Calculated properties

With r2SCAN, we obtain for Bi3 Cu1 O6 in P2/m, #10 (remark: doubtful: two programs disagree under PBEsol) an electron band mass of 4.54 m_e. Calculations on a (110)-oriented surface of Al5 Co2 Cu1 Ru2 in P4/mmm, #123 (slab thickness = 8.4 Å) with r2SCAN yield an electronic density of states near the Fermi level (within about 0.2 eV) of 0.578 states/eV per atom.